Calculations on 4-atom W cluster on the clean buckled-dimer Si(100)-p(2×2) surface (lowest-energy structure found, unreacted with the surface) with HSE06+D3(BJ)//r²SCAN+rVV10 (remark: the same calculation in r2SCAN+rVV10 missed its lab check; may include a change of the surface itself; an atom lies within the surface; a much lower form may have been missed; rests on an intact structure that is metastable against reacting with the surface; the program warned about an electronic state; the flat form isn't level) yield a cluster binding energy per atom vs. separated adatoms on the surface (positive = bound) of 0.96 eV.

Calculations on W_6 cluster supported on a MoS<sub>2</sub> monolayer (lowest-energy structure found, unreacted with the surface) with r²SCAN+rVV10 (remark: this method missed its lab check; rests on an intact structure that is metastable against reacting with the surface) yield a cluster binding energy per atom vs. separated adatoms on the surface (positive = bound) of 3.22 eV, an energy per atom above the bulk-metal reference of 3.21 eV, an E<sub>b</sub>/n relative to isolated gas-phase atoms (positive = bound) of 5.14 eV, a ΔE of fission into supported clusters of size 4 and 2 of 5.83 eV and a ΔE of fission into supported clusters of size 3 and 3 of 7.22 eV.

With DFT-PBEsol, we obtain for Sb_2 cluster on the clean TiN(100) surface (lowest-energy structure found, unreacted with the surface) (remark: the same calculation in r2SCAN+rVV10 missed its lab check) a cluster binding energy per atom vs. separated adatoms on the surface (positive = bound) of -0.15 eV, an energy to remove one atom from the cluster as an isolated adatom of -0.31 eV and an E<sub>b</sub>/n relative to isolated gas-phase atoms (positive = bound) of 2.65 eV.

Calculations on the Al_6 cluster on α-Al<sub>2</sub>O<sub>3</sub>(0001) hydroxylated with 15.3 bridging OH per nm² (lowest-energy structure found, unreacted with the surface) with DFT-PBEsol (remark: the same calculation in r2SCAN+rVV10 missed its lab check; rests on an intact structure that is metastable against reacting with the surface) yield a cluster binding energy per atom vs. separated adatoms on the surface (positive = bound) of 1.35 eV, an energy per atom above the bulk-metal reference of 1.14 eV, an E<sub>b</sub>/n relative to isolated gas-phase atoms (positive = bound) of 2.67 eV, a ΔE of fission into supported clusters of size 4 and 2 of 3.38 eV and a ΔE of fission into supported clusters of size 3 and 3 of 2.61 eV.

Calculations on a 6-atom Rh cluster on α-cristobalite SiO2(101) with 4.9 F per nm² (lowest form found, unreacted with the surface) with r²SCAN+rVV10 (remark: this method missed its lab check; an atom lies within the surface) yield a cluster binding energy per atom vs. separated adatoms on the surface (positive = bound) of 2.22 eV.

With DFT-PBEsol, we obtain for Mn2/Ru(0001) (lowest-energy structure found, unreacted with the surface) (remark: the same calculation in r2SCAN+rVV10 missed its lab check) a cluster binding energy per atom vs. separated adatoms on the surface (positive = bound) of 0.05 eV, an energy to remove one atom from the cluster as an isolated adatom of 0.09 eV and an E<sub>b</sub>/n relative to isolated gas-phase atoms (positive = bound) of 4.03 eV.